First-principles data

ωB97X-D3(BJ) run on gaseous Hf(N(CH3)2)2(SiH3)Cp finished: dipole moment = 3.80 D